A free-standing 2D crystal of CrSe$_{8}$V$_{3}$ [R-3m] (1 layer) was studied in HSE06 (remark: doubtful: the cells may be in different spin or electronic states, so their differences needn't come from the stated change), where its density of states N(E) averaged over approximately E$_{F}$ ± 0.2 eV equals 0.160 states/eV per atom, its spin polarization near the Fermi level equals 41.87 % and its largest local spin magnetic moment μ$_{spin}$ equals 2.937 μ_B.
Fe$_{2}$IrZr$_{3}$ [P4/mmm] was studied in HISS, where its magnetic moment equals 0.42 μB per atom.